First-principles data

N-type conduction in Ba₇Pd(BO₃)₆ (space group R3̄) was studied in HSE06 with spin–orbit coupling (remark: The electrons are so heavy that they may hop rather than move in bands, which the calculation assumes), where its Seebeck coefficient S at T = 900 K and doping concentration 1e+18 cm⁻³ equals -782 μV/K, its Seebeck coefficient S at T = 900 K and doping concentration 1e+19 cm⁻³ equals -584 μV/K, its Seebeck coefficient S at T = 900 K and doping concentration 1e+20 cm⁻³ equals -385 μV/K and its Seebeck coefficient S at T = 900 K and doping concentration 1e+21 cm⁻³ equals -177 μV/K.
Holes in AgCd₂AlTe₄ (space group I4̄2m) was studied in HSE06 with spin–orbit coupling, where its Seebeck coefficient S at T = 900 K and doping concentration 1e+18 cm⁻³ equals 641 μV/K, its Seebeck coefficient S at T = 900 K and doping concentration 1e+19 cm⁻³ equals 443 μV/K, its Seebeck coefficient S at T = 900 K and doping concentration 1e+20 cm⁻³ equals 252 μV/K and its Seebeck coefficient S at T = 900 K and doping concentration 1e+21 cm⁻³ equals 97 μV/K.
N-type conduction in barium dicarbide (space group C2/c) was studied in HSE06 with spin–orbit coupling, where its Seebeck coefficient S at T = 900 K and doping concentration 1e+18 cm⁻³ equals -575 μV/K, its Seebeck coefficient S at T = 900 K and doping concentration 1e+19 cm⁻³ equals -378 μV/K and its Seebeck coefficient S at T = 900 K and doping concentration 1e+20 cm⁻³ equals -190 μV/K.
N-type conduction in elpasolite Rb₂NaYF₆ was studied in HSE06 with spin–orbit coupling, where its Seebeck coefficient S at T = 900 K and doping concentration 1e+18 cm⁻³ equals -549 μV/K, its Seebeck coefficient S at T = 900 K and doping concentration 1e+19 cm⁻³ equals -352 μV/K and its Seebeck coefficient S at T = 900 K and doping concentration 1e+20 cm⁻³ equals -167 μV/K.
Holes in GaGeO₃ (space group P3̄1m) was studied in HSE06 with spin–orbit coupling, where its Seebeck coefficient S at T = 900 K and doping concentration 1e+18 cm⁻³ equals 750 μV/K, its Seebeck coefficient S at T = 900 K and doping concentration 1e+19 cm⁻³ equals 552 μV/K, its Seebeck coefficient S at T = 900 K and doping concentration 1e+20 cm⁻³ equals 356 μV/K and its Seebeck coefficient S at T = 900 K and doping concentration 1e+21 cm⁻³ equals 172 μV/K.
Within HSE06 with spin–orbit coupling, n-type conduction in zinc blende aluminum monophosphide is found to have a Seebeck coefficient S at T = 900 K and doping concentration 1e+18 cm⁻³ of -603 μV/K, a Seebeck coefficient S at T = 900 K and doping concentration 1e+19 cm⁻³ of -405 μV/K, a Seebeck coefficient S at T = 900 K and doping concentration 1e+20 cm⁻³ of -216 μV/K and a Seebeck coefficient S at T = 900 K and doping concentration 1e+21 cm⁻³ of -80 μV/K.
Holes in Ba₄BiPO (space group I4mm) was studied in r2SCAN with spin–orbit coupling (remark: The undoped crystal's own electrons and holes change the coefficient by 10 μV/K or more up to 10¹⁸ per cm³ at 600 K and up to 10¹⁹ at 900 K, and the second set's often at heavier doping and lower temperature too. Those values hang on the gap, and on giving electrons and holes the same relaxation time. r2SCAN usually makes a gap too narrow. HSE06 gives these bands a gap of 0.69 eV), where its Seebeck coefficient S at T = 900 K and doping concentration 1e+18 cm⁻³ equals 73 μV/K, its Seebeck coefficient S at T = 900 K and doping concentration 1e+19 cm⁻³ equals 315 μV/K, its Seebeck coefficient S at T = 900 K and doping concentration 1e+20 cm⁻³ equals 168 μV/K and its Seebeck coefficient S at T = 900 K and doping concentration 1e+21 cm⁻³ equals 68 μV/K.
N-type conduction in Sr₂AgSbO₆ (space group P2₁/c) was studied in r2SCAN with spin–orbit coupling (remark: The undoped crystal's own electrons and holes change the coefficient by 10 μV/K or more up to 10¹⁸ per cm³ at 900 K, and the second set's often at heavier doping and lower temperature too. Those values hang on the gap, and on giving electrons and holes the same relaxation time. r2SCAN usually makes a gap too narrow. HSE06 gives these bands a gap of 2.50 eV), where its Seebeck coefficient S at T = 900 K and doping concentration 1e+18 cm⁻³ equals -781 μV/K, its Seebeck coefficient S at T = 900 K and doping concentration 1e+19 cm⁻³ equals -623 μV/K, its Seebeck coefficient S at T = 900 K and doping concentration 1e+20 cm⁻³ equals -424 μV/K and its Seebeck coefficient S at T = 900 K and doping concentration 1e+21 cm⁻³ equals -224 μV/K.